First-principles data

Within r2SCAN, Ti<sub>2</sub>CN (#166) is found to have a magnetic moment of 0.00 μB/atom.
ScW (#166) was studied in r2SCAN, where its magnetic moment equals 0.00 μB/atom.
Within r2SCAN+rVV10, Cr<sub>2</sub>Mo<sub>2</sub>Te<sub>5</sub> (#2) is found to have a mean atomic volume of 24.6 Å³ per atom.
Within r2SCAN, Nb3Mn2FeC (Fd-3m) is found to have a formation energy per atom of -0.24 eV per atom.
Within r2SCAN, Ta<sub>3</sub>AgSi (#127) is found to have a mean atomic volume of 16.8 Å³ per atom.
Within HSE06, Y<sub>2</sub>PtZrO<sub>6</sub> (#12) is found to have a computed band gap of 2.76 eV.
Within r2SCAN, VNiP8 (P-31c) is found to have a formation energy per atom of -0.32 eV per atom.
Within r2SCAN+rVV10, InNbTe3 (P-1) is found to have a formation energy per atom of -0.47 eV per atom.
Ir<sub>3</sub>O<sub>5</sub> (#31) was studied in r2SCAN, where its mean atomic volume equals 10.9 Å³ per atom.
Within r2SCAN+rVV10, Th5CdAs4 (I4/m) is found to have an elastic shear modulus of 45 GPa and an elastic modulus of 116 GPa.
Within r2SCAN, Li3GeS2 (R-3m) is found to have a mean atomic volume of 17.8 Å³ per atom.
MnSnVO<sub>6</sub> (#60) was studied in r2SCAN+U+rVV10, where its computed E<sub>g</sub>^dir equals 0.73 eV.